Calculated properties

## W atom occupying the N lattice site of a freestanding h-BN single layer
HSE06 results
remark: such sites, shapes and spins missed their lab check
dNN(W–B), q = -1: 2.09 Å
q_Bader(W), charge state -1: 0.02 e